Computed values

| Compound | Case | Theory | Remark | Result |
|---|---|---|---|---|
| surface-fluorinated β-Ga2O3(010), 11.6 F nm⁻² | ligand transfer F* + SiH2Cl2 → Cl* + SiH2FCl, which hands Cl to a top Ga atom (originally bonded to 3 F and 2 O), periodic surface cell, 1.37 nm² in area | r2SCAN+rVV10 | not checked against measurements; the ligand ends on another atom; the surface is metastable, as it has a lower form | ΔE (separated reactants → separated products) -0.78 eV; product desorption energy 0.17 eV |
| dissociation of adsorbed AlCl2I into AlCl2* and I* on Al-terminated Ni2Al3(10-11) | - | rev-vdW-DF2 | this method puts whole depositions too far uphill | reaction energy relative to isolated adsorbed species, without coadsorbate interactions -0.02 eV |
| reaction tmm* → CH2CCH2* + CH2* on Hf/N-terminated HfN(100) | tmm: trimethylenemethane | RPBE//rev-vdW-DF2 | not checked against measurements | reaction energy relative to isolated adsorbed species, without coadsorbate interactions 1.35 eV |
| H-transfer step from adsorbed CHCHCHCHCC to the Rh(100) surface, CHCHCHCHCC* → CCHCHCHCC* + H* | - | r2SCAN+rVV10//rev-vdW-DF2 | not checked against measurements | reaction energy relative to isolated adsorbed species, without coadsorbate interactions -0.10 eV |
| reaction C2H6* → 2 CH3* on Mo/Si-terminated tetragonal MoSi2(110) | - | RPBE//rev-vdW-DF2 | not checked against measurements | reaction energy relative to isolated adsorbed species, without coadsorbate interactions 0.82 eV |
| the reaction CN* → C* + N* on Sc/Si-terminated ScSi(010) (axes c < a < b) | - | rev-vdW-DF2 | not checked against measurements | reaction energy relative to isolated adsorbed species, without coadsorbate interactions 0.91 eV |
| amorphous Si2N2O with 1.7 NH2, 3.4 OH and 3.4 NH per nm² | etch step (*NH)2(*O)Si(OH) + HF(g) + HF(g) → (*NH)2(*O)SiF + HF(g) + H2O(g) (HF replacing OH, with a second HF as the proton's relay), at the Si that starts bonded to O at 1.62, O at 1.66, N at 1.70 and N at 1.73 Å, whose 1.62 Å bond breaks, 1.18 nm² cell | HSE06-D3(BJ)//r2SCAN+rVV10 | not checked against measurements; its edge-sharing tetrahedra may be unusually reactive; one patch of a glass that a learned potential made; one site of one small amorphous model; the surface is metastable, as it has a lower form | ΔE_rxn with reactants and products at infinite separation -0.24 eV; reaction energy ΔEr (free reactants to adsorbed products, desorption excluded) -1.01 eV; total desorption energy of the two gaseous products 0.77 eV |
| OH-terminated amorphous SiO2 (4.1 OH nm⁻²) | reaction O-H* + (O)2Ta(NMe2)3* → (O)3Ta(NMe2)2* + HNMe2 (later ligand exchange; following O-H* + Ta(NMe2)5 → O-Ta(NMe2)4* + HNMe2 and then O-H* + O-Ta(NMe2)4* → (O)2Ta(NMe2)3* + HNMe2; the grafted Ta is bonded to two O of the surface), simulation box cross-sectional area: 1.45 nm2 | rev-vdW-DF2//r2SCAN+rVV10 | not checked against measurements; one patch of a glass that a learned potential made | energy of the separated products relative to the initial state 0.53 eV; surface reaction energy before desorption of the gaseous product -0.20 eV; desorption energy of the gas-phase product 0.73 eV |
| hydroxylated wurtzite ZnO(0001), with 5.6 bridging OH per nm² | reaction OH* + H2S → SH* + H2O (surface group's replacement), 1.08 nm² cell | ωB97M-V//r2SCAN+rVV10 | not checked against measurements; the polar slab has an unscreened field; the product isn't quite the equation's | E(adsorbed products) − E(separated reactants), before desorption -1.64 eV |
| dissociation of adsorbed AlClI into AlCl* and I* on Al-terminated NiAl(100) | - | optB88-vdW//rev-vdW-DF2 | this method puts whole depositions too far uphill | reaction energy relative to isolated adsorbed species, without coadsorbate interactions -0.64 eV |
| the reaction CHCHN* → C2H2* + N* on Co/Si-terminated CoSi2(110) | - | r2SCAN+rVV10//rev-vdW-DF2 | not checked against measurements | reaction energy relative to isolated adsorbed species, without coadsorbate interactions 0.27 eV |
| AlBrCl2* → AlCl2* + Br* on the Al-terminated D0₂₃ ZrAl3(110) surface | - | RPBE//rev-vdW-DF2 | this method puts whole depositions too far uphill | reaction energy relative to isolated adsorbed species, without coadsorbate interactions -0.16 eV |
| splitting of CH2CCHC* into CH2C* and CHC* on the (111) face of iridium with preadsorbed oxygen at 3.9 × 10¹⁴ cm⁻² | slab area 1.03 × 10⁻¹⁴ cm² per cell | rev-vdW-DF2 | not checked against measurements | reaction energy relative to isolated adsorbed species, without coadsorbate interactions 0.53 eV |
| Pt(111) clean surface | reaction WF5* → WF4* + F* (further dissociation; following WF6 → WF5* + F*; the grafted W is bonded to one Pt of the surface), slab model with a 1.07 nm² lateral cell | r2SCAN+rVV10 | not checked against measurements; its electronic state is in doubt | reaction energy 0.73 eV |
| reaction Si2H6* + F* → SiH3SiH2* + HF* on Si-terminated PtSi(011) (axes b < a < c) precovered with 5.1 F per nm² | slab area 1.58 × 10⁻¹⁴ cm² per cell | optB88-vdW//rev-vdW-DF2 | not checked against measurements; it may split as it lands; the surface itself rearranges | reaction energy relative to isolated adsorbed species, without coadsorbate interactions 0.73 eV |
| Cl loss from SiH2Cl2* to give SiH2Cl* and Cl* on the Si-terminated (10-12) facet of TaSi2 already carrying 7.9 Br adatoms per nm² | slab area 1.53 × 10⁻¹⁴ cm² per cell | optB88-vdW//rev-vdW-DF2 | not checked against measurements; the surface itself rearranges; an adsorbed state may be short-lived; it may split as it lands; the layer rearranges into a lower form than its reference; the layer rearranges into a higher form than its reference, and a lower one may exist; the layer has a lower arrangement that the search missed; may include a further rebuilding of the surface | reaction energy relative to isolated adsorbed species, without coadsorbate interactions 0.82 eV |
| reaction N2H4* → 2 NH2* on Ru(10-15) precovered with 1.2 dmpd per nm² | 1.69 nm² cell, dmpd: 2,4-dimethylpentadienyl | rev-vdW-DF2 | not checked against measurements | reaction energy relative to isolated adsorbed species, without coadsorbate interactions -2.43 eV |
| reaction Al(Me-amd)(CH3)* → Al(Me-amd)* + CH3* on Al/Cu-terminated θ-CuAl2(101) | Me-amd: N,N'-dimethylacetamidinate | optB88-vdW//rev-vdW-DF2 | this method puts whole depositions too far uphill | reaction energy relative to isolated adsorbed species, without coadsorbate interactions 0.28 eV |
| hydrogenated amorphous carbon (a-C:H) with 36% H (modelled as C96H54) | reaction C=C + HBr → C(Br)-CH of one molecule with one C=C bond, at one 1.32 Å bond picked as typical, with the attacked C bonded to 3 C, and the double bond's other C to 3 C at angles of 116° and 126° to the bond | r2SCAN on r2SCAN+rVV10 geometries | the same calculation in r2SCAN+rVV10 missed its lab check on reaction energies; the glass is a bond-switching model | ΔE_rxn (vs. free molecule + empty glass, negative = favourable) 2.20 eV |
| Al2O3(1-102) (α phase) with a fluorinated surface of 8.2 terminal and 8.2 bridging F per square nanometre | etch step *AlF + HF(g) → *AlF-F + H (on 1 O), where F is shared with Al and Al (HF splitting its H-F bond), at a site with one Al that starts bonded to O at 1.83, O at 1.85, O at 1.88, O at 1.94, O at 2.00 and F at 1.93 Å, 1.22 nm² cell | rev-vdW-DF2//r2SCAN+rVV10 | not checked against measurements; other bonds change too; the surface is metastable, as it has a lower form | product energy minus the sum of the isolated reactant energies 0.62 eV |
| Ge(111):H with one H per top Ge | etch step (*Ge)GeF3 + F(g) → *Ge• + GeF4(g) (F• breaking the last Ge-Ge back bond; once the site has reacted with 2 HF), periodic surface cell, 1.25 nm² in area | rev-vdW-DF2//r2SCAN+rVV10 | not checked against measurements; its electronic state is in doubt | ΔE (separated reactants → separated products) -3.36 eV; energy of the adsorbed products relative to the separated reactants, before desorption -3.59 eV; product desorption energy 0.23 eV |
| the reaction CH3CH2OH* → CH3CH2O* + H* on Mo(110) precovered with 2.3 acac per nm² | 1.75 nm² cell, acac: acetylacetonate | RPBE//rev-vdW-DF2 | not checked against measurements; the layer has a lower arrangement that the search missed | reaction energy relative to isolated adsorbed species, without coadsorbate interactions -1.06 eV |
| 4H-SiC(0001):H (1 H per top Si) | etch step (*C)2SiH2 + H(g) → (*C)SiH2• + *CH (H• breaking the Si-C back bond, from the C side; once the site has reacted with 1 H2), simulation box with 0.98 nm² in-plane area | HSE06-D3(BJ)//r2SCAN+rVV10 | not checked against measurements; on the hexagonally stacked one of this polytype's two terraces | product energy relative to the separated reactants at the best site found -0.46 eV |
| the reaction Al(C2H5)3* → Al(C2H5)2* + C2H5* on Al/Cu-terminated η2-CuAl(001) (axes b < c < a) | - | rev-vdW-DF2 | this method puts whole depositions too far uphill | reaction energy relative to isolated adsorbed species, without coadsorbate interactions -0.40 eV |
| elementary step SiCl3CH3* → CH3* + SiCl3* on Ti5Si3(0001) with mixed Si/Ti termination | - | optB88-vdW//rev-vdW-DF2 | not checked against measurements; the program warned about an electronic state | reaction energy relative to isolated adsorbed species, without coadsorbate interactions -2.32 eV |
| otherwise adsorbate-free Si0.5Ge0.5(001) 2×1 surface, epitaxially strained to Si (−2.0%) | reaction SnH3* → SnH2* + H* (decomposition of an adsorbed fragment; the group's H moves to a surface Si atom that is three or more bonds from its site, and its Sn atom bonds to a surface Si atom that is two bonds from its site) at the two atoms of one dimer (Si-SnH3 and Si-H), slab model with a 2.36 nm² lateral cell | RPBE//r2SCAN+rVV10 | not checked against measurements; a state with two lone dangling bonds may have a lower, spin-polarized form; one random arrangement of the alloy | reaction energy -0.74 eV |
| the reaction cyclo[C(CH3)(NCH3)N(CH3)SiH2]* → SiH2C(CH3)(NCH3)2* on Ni/Si-terminated NiSi(010) (axes b < a < c) | - | rev-vdW-DF2 | not checked against measurements; a bond is so stretched that an adsorbate may be little more than its pieces | reaction energy relative to isolated adsorbed species, without coadsorbate interactions -0.73 eV |
| the reaction SiH3Cl* → SiH3* + Cl* on Si-terminated Mo3Si(110) precovered with 3.7 PF3 per nm² | 1.35 nm² cell | rev-vdW-DF2 | not checked against measurements; the layer rearranges into a higher form than its reference, and a lower one may exist | reaction energy relative to isolated adsorbed species, without coadsorbate interactions -0.03 eV |
| the reaction RuCl4* + AlCl3* → AlCl4* + RuCl3* on Al/Ru-terminated RuAl(110) | - | RPBE//rev-vdW-DF2 | this method puts whole depositions too far uphill | reaction energy relative to isolated adsorbed species, without coadsorbate interactions 0.84 eV |
| hydroxylated anatase TiO2(001) (4.7 terminal OH nm⁻²) | reaction O-H* + O-Ti(OMe)3* → (O)2Ti(OMe)2* + MeOH (later ligand exchange; following O-H* + Ti(OMe)4 → O-Ti(OMe)3* + MeOH; the grafted Ti is bonded to one O and one OH of the surface), slab model with a 1.28 nm² lateral cell | ωB97M-V//r2SCAN+rVV10 | not checked against measurements | ΔEr at the best site identified, products at infinite separation 0.85 eV |
| H/Si(111) at a coverage of one H on every top-layer Si atom | etch step (*Si)GeF3 → *SiF + GeF2(g) (GeF2 leaving), simulation box with 1.15 nm² in-plane area | RPBE//r2SCAN+rVV10 | r2SCAN+rVV10 missed its lab check on desorption | energy change on reaction to the separated products -0.25 eV |
| amorphous silicon oxycarbide with 9% C and no H (modelled as Si42C10O64) | reaction Si-C + CH3OH → Si-OCH3 + H-C of one molecule with one Si-C bond, at one 2.05 Å bond picked for a low transition state, with the attacked Si bonded to 2 O and 2 C, and the leaving C to 4 Si at angles of 100°, 101° and 113° to the bond | PBE0-D3(BJ) on r2SCAN+rVV10 geometries | the same calculation in r2SCAN+rVV10 missed its lab check on reaction energies; the glass is a bond-switching model | ΔE_rxn (vs. free molecule + empty glass, negative = favourable) -0.85 eV |